DFT results

Task: estimate the RPBE result for L21 MnRu2Si ((001) in-plane biaxial strain of +1.5%).
Answer: magnetic moment 0.75 μB/atom

Q: What does PBEsol give for rhombohedral intermetallic FePtNi2 (R-3m) (ε_[0001] = -1%, uniaxial)?
A: The magnetic moment is 1.06 μB/atom.